Simulation summary

compound, symmetry, system, method, work function φ [eV], measured
Heusler Co2MnSi(331) surface, "Fm-3m, cubic", -, r²SCAN, 4.3, -
CsCl-type TiRu(221) surface, -, -, r²SCAN, 3.9, -
Hf3Ru2Pb2, I4/mmm, (001) surface, r²SCAN, 4.7, -
HfTaTc2, Fm-3m, (331) surface, r²SCAN, 4.1, -
RhPbBi(100) surface, "Fmmm, orthorhombic", -, r²SCAN, 3.9, -
BaCuH(10-15) surface, "P63/mmc, hexagonal", -, r²SCAN, 2.2, -
AuMoN2, P63/mmc, (10-13) surface, GGA-PBEsol, 5.2, -
CoRuP2(110) surface, "Pmc21, orthorhombic", NSP calculation, r²SCAN, 5.3, -
MgCo3B2(11-20) surface, "P6/mmm, hexagonal", NSP calculation, r²SCAN, 4.2, -
CoCu4Ge(001) surface, "P21/m, monoclinic", NSP calculation, r²SCAN, 4.7, -
rock-salt LaS, Fm-3m, (100) surface, r²SCAN, 2.1, "LaS (phase not stated): work function 3.73 eV (1500 K, thermionic emission)"
ZrNi4Si2(301) surface, "P42/mnm, tetragonal", NSP calculation, r²SCAN, 4.4, -
ErCo3Si2(110) surface, "Imma, orthorhombic", NSP calculation, r²SCAN, 4.5, -
Na14Li(001) surface, "I4/m, tetragonal", -, r²SCAN, 2.7, -
Sn3Ta2S4(0001) surface, "R-3m, rhombohedral", -, vdW-DF3-opt2, 3.5, -
Ir2Ga(103) surface, "P4/mmm, tetragonal", -, r²SCAN, 5.1, -
AcRh2Si2(102) surface, "I4/mmm, tetragonal", -, r²SCAN, 3.9, -
VNi2Be, P63/mmc, "(11-23) surface, no spin", GGA-PBEsol, 4.5, -
Sc2TaS6, R-3, (10-17) surface, r2SCAN+D4, 5.8, -
CeZrC2(10-14) surface, "R-3m, rhombohedral", -, r²SCAN, 3.3, -
Zr2W3Si(0001) surface, "P63/mmc, hexagonal", -, r²SCAN, 3.6, -
YMgO(311) surface, "Cmce, orthorhombic", -, r²SCAN, 3.3, -
Ta4Nb2RhSe2(001) surface, "I4/mmm, tetragonal", -, rev-vdW-DF2, 4.0, -
L10 PdZn, P4/mmm, (211) surface, r²SCAN, 4.4, -